{"formula": "Aurivillius-phase strontium bismuth tantalate", "sg": "No. 36", "case": "Be at the Bi position", "xc": "r2SCAN meta-GGA", "nearest-neighbour Be–O distance, charge state +3 [angstrom]": 1.54, "displacement of Be from the lattice site in charge state +3 [angstrom]": 1.23, "nearest-neighbour Be–O distance, charge state -1 [angstrom]": 1.55, "displacement of Be from the lattice site in charge state -1 [angstrom]": 1.27}